Q: What does GGA-PBEsol give for TaSi6C7 [R3m]?
A: The volume is 10.9 A^3/atom.

Task: estimate the PBE0@PBE result for a sheet of AlSe.
Answer: ionisation energy 6.63 eV

Task: estimate the GGA-PBEsol result for FeMg3S8 [R-3] (remark: doubtful: the gap is so narrow that the bands may be inverted).
Answer: harmonic average of the effective mass of holes over crystal directions 1.485 mₑ

Task: estimate the PET-MAD-S 1.6 (machine-learned potential) result for Ti2HfCN2 [C2/c].
Answer: K_0 238 GPa

Q: What does GGA-PBE give for LaAgSTe [P2_1/c] (ε_biax = +0.8% in the (010) plane)?
A: The volume is 25.9 A^3/atom.

Task: estimate the PW91 result for RhCo [P3m1] (P3m1 order with 38% unlike pairs) (remark: doubtful: it includes the strain energy of another functional's geometry).
Answer: total-energy difference E − E(ordered P63/mmc) -1.779 meV/atom

Q: What does GGA-PBE give for an ultrathin sheet of GaAs (gallium monoarsenide) (remark: doubtful)?
A: The WF is 5.21 eV.

Task: estimate the RPBE result for Hf4Ga3Al [Pmmm].
Answer: volume 19.1 A^3/atom